DFT results

Calculations on the 24 Zn atoms in a-InGaZnO<sub>4</sub> at a low density of 5.53 g/cm³ (pristine structure from quench run 3) with DFT (r2SCAN) (remark: not checked against measurements; a learned potential made the glass) yield a width (standard deviation) of the distribution of initial-state 1s shifts over zinc atoms of 0.32 eV, a most negative initial-state Zn 1s XPS chemical shift from the mean binding energy of -0.46 eV and a max. initial-state Zn 1s BE shift (vs. the mean of these Zn atoms) of 0.92 eV.